Q: What does ωB97X-D3(BJ) give for the gas-phase ligand exchange PtH2(CH3)Cp + SiH4 → PtH3Cp + SiH3CH3?
A: The newly formed Pt–H bond distance in product 1 is 1.55 angstrom, the Mayer bond order (MBO) of the newly formed Pt–H bond in the first product is 0.88, the Hirshfeld partial charge on the Pt atom of the first product is 0.25 e, the Si-C bond length in the second product (bond formed by the reaction) is 1.87 angstrom, the Mayer bond index for the Si-C bond formed in the second product is 1.10 and the Hirshfeld atomic charge of Si in the second reaction product is 0.31 e.